With optB88-vdW, we obtain for an Al₄N₃P(112̄0) slab (P3m1) (4.9 Å slab) a calculated energy gap of 1.52 eV.

Calculations on the (010) surface of Zr3Ru2Si4 (C2/m) (8.0 Å film) with HSE06 yield a calculated energy gap of 0.00 eV.

With r2SCAN, we obtain for Rh₂MnSi (Fm3̄m) a calculated energy gap of 0.00 eV.

With HSE06, we obtain for a NiO₂F(110) slab (C222₁) (11.9 Å slab) (remark: doubtful: the cells may be in different spin or electronic states, so their differences needn't come from the stated change) a calculated energy gap of 0.39 eV.

Calculations on a ThP₂S₆(100) slab (P4₂/m) (13.9 Å slab) with HISS yield a calculated energy gap of 0.00 eV.

Calculations on a NiRh₄Ir₄(110) slab (I4/mmm) (11.3 Å slab) with HSE12s yield a calculated energy gap of 0.00 eV.

Calculations on the (110) surface of AuAgIn (I4mm) (4.5 Å film) with HISS yield a calculated energy gap of 0.00 eV.

With GW (G₀W₀@HSE06), we obtain for BiMg₂Sr₄P₃ (Cm) a calculated energy gap of 1.43 eV.

With HSE06, we obtain for Ti2Al3 (I4/mmm) a calculated energy gap of 0.00 eV.

With r2SCAN, we obtain for a Ni₅Pt₄Mn(101) slab (P4/m) (9.2 Å slab) a calculated energy gap of 0.00 eV.

Calculations on Ga₃Al₅As₆Sb₂ (Cm) with HSE12 yield a calculated energy gap of 1.32 eV.

Calculations on a HfY₂P₃(100) slab (I4/mmm) (11.6 Å slab) with HSE06 yield a calculated energy gap of 0.00 eV.

With r2SCAN+rVV10, we obtain for a sheet of Sb3Se4 (R-3m) (1 layer) a calculated energy gap of 0.00 eV.

Calculations on In₃CuRh₂La₃ (P6̄2m) with HSE06 yield a calculated energy gap of 0.00 eV.

With HSEsol+SOC, we obtain for MoW₂Nb (Fm3̄m) a calculated energy gap of 0.00 eV.

With PBEsol, we obtain for an orthorhombic zinc tin nitride(010) slab (Pna2₁) (10.1 Å slab) a calculated energy gap of 0.46 eV.

With HISS+SOC, we obtain for BaSrW2O8 (I-4m2) a calculated energy gap of 6.96 eV.

With r2SCAN, we obtain for an In₅Ir₂Ba(100) slab (Immm) (4.3 Å slab) a calculated energy gap of 0.00 eV.

With HSE06, we obtain for an InV₂(110) slab (I4/mmm) (4.5 Å slab) a calculated energy gap of 0.00 eV.

As measured, bulk Sc2S3 (Fddd) has a band gap of 2.8 eV. With PBEsol, we obtain for a scandium(III) sulfide(010) slab (Fddd) (7.7 Å slab) a calculated energy gap of 1.03 eV.

Experiment gives bulk Mg2Ge (antifluorite, Fm-3m) a band gap of 0.54 eV (298 K). Calculations on an antifluorite magnesium germanide(110) slab (9.0 Å slab) with MGGAC yield a calculated energy gap of 1.21 eV.

With HSE06+D3(BJ), we obtain for SnPtS₄ (C2/m) a calculated energy gap of 1.79 eV.

Calculations on AgAl3P2Te2 (P-4m2) with TPSS yield a calculated energy gap of 0.63 eV.

With LDA, we obtain for CaPdPtAu4 (I-4m2) a calculated energy gap of 0.00 eV.